HSE06 on r²SCAN geometries gives the O atom (of those within 4 Å) whose 1s level changes most at an O vacancy holding one H (charge +1) in amorphous InZnO_x (In/Zn = 1/5) (remark: such values missed their lab check; a learned potential made the glass; some sites include a lasting rearrangement of the glass) a size of the quadrupole coupling C_Q of ¹⁷O, mean over the 5 sites where it's bonded to 4 Zn of 2.45 MHz.
LAK on r²SCAN geometries gives a hydroxyl's O at interstitial H (charge -1; with two electrons trapped on metals) in amorphous GaZnO_x (Ga/Zn = 1/1) (remark: such values missed their lab check; a learned potential made the glass; some sites may ionize in a larger cell; most sites include a lasting rearrangement of the glass) a ¹⁷O C_Q magnitude (mean of 33 sites) of 5.67 MHz, a minimum absolute nuclear quadrupole coupling constant C_Q of oxygen-17 among 33 sites of 3.08 MHz, a largest absolute ¹⁷O NQCC (C_Q) of 33 oxygen sites of 7.40 MHz, a standard deviation (1σ) of the magnitude of the ¹⁷O quadrupolar coupling constant C_Q over 33 sites of 1.21 MHz, a mean abs(C_Q) of ¹⁷O bonded to 1 Ga and 1 Zn (12 sites) of 6.13 MHz and a mean abs(C_Q) of ¹⁷O bonded to 1 Ga and 2 Zn (8 sites) of 5.36 MHz.
HSE06 on r²SCAN geometries gives the O atom (of those within 4 Å) whose 1s level changes most at an O vacancy holding one H (charge +1) in In-Ga-Zn oxide (amorphous, 1:1:2 metal atomic ratio) (remark: such values missed their lab check; a learned potential made the glass; some sites include a lasting rearrangement of the glass) a mean abs(C_Q) of ¹⁷O bonded to 1 In and 2 Ga (3 sites) of 5.80 MHz and a mean ¹⁷O abs(C_Q), 5 sites bonded to 1 In, 1 Ga and 2 Zn of 2.90 MHz.
r2SCAN gives the O atom (of those within 4 Å) whose 1s level changes most at an O vacancy holding one H (charge -1; with two electrons trapped on metals) in amorphous In-Ga oxide (In:Ga = 1:2) (remark: such values missed their lab check; a learned potential made the glass; some sites may ionize in a larger cell; some sites aren't minima in HSE06; some sites include a lasting rearrangement of the glass; most sites are probably less stable than at charge +1) a ¹⁷O C_Q magnitude (mean of 25 sites) of 4.59 MHz, a minimum absolute nuclear quadrupole coupling constant C_Q of oxygen-17 among 25 sites of 1.94 MHz, a largest absolute ¹⁷O NQCC (C_Q) of 25 oxygen sites of 6.25 MHz, a standard deviation (1σ) of the magnitude of the ¹⁷O quadrupolar coupling constant C_Q over 25 sites of 1.24 MHz, a size of the quadrupole coupling C_Q of ¹⁷O, mean over the 5 sites where it's bonded to 3 Ga of 5.19 MHz and a mean abs(C_Q) of ¹⁷O bonded to 2 In and 1 Ga (6 sites) of 4.81 MHz.
r2SCAN predicts that a hydroxyl's O at interstitial H (charge +1) in amorphous InGaO_x (In/Ga = 1/5) (remark: such values missed their lab check; a learned potential made the glass; some sites include a lasting rearrangement of the glass) has a ¹⁷O C_Q magnitude (mean of 32 sites) of 5.97 MHz, a minimum absolute nuclear quadrupole coupling constant C_Q of oxygen-17 among 32 sites of 3.17 MHz, a largest absolute ¹⁷O NQCC (C_Q) of 32 oxygen sites of 8.18 MHz, a standard deviation (1σ) of the magnitude of the ¹⁷O quadrupolar coupling constant C_Q over 32 sites of 1.13 MHz, a size of the quadrupole coupling C_Q of ¹⁷O, mean over the 14 sites where it's bonded to 2 Ga of 6.65 MHz and a mean abs(C_Q) of ¹⁷O bonded to 2 In and 1 Ga (5 sites) of 5.63 MHz.